- GaN(10-10) with one NH2 on each surface Ga atom and one H on each surface N atom, surface N atom (bonded to 2 H, and to O of the adsorbate; donating an H bond to N; 1.8 Å above the adsorbate-free surface's top heavy atom) beside reacted O3 (split into H2NO (with NH2 from the slab, with no bond to the surface) and O2 (on Ga)), coverage 1.01 per nm²: r2SCAN+rVV10 (remark: other products may be lower) min. N-H bond distance 1.02 Å, max. N-H bond distance 1.04 Å, N(surface)-O(adsorbate) bond distance 1.29 Å, r(H···N) as hydrogen-bond donor 1.94 Å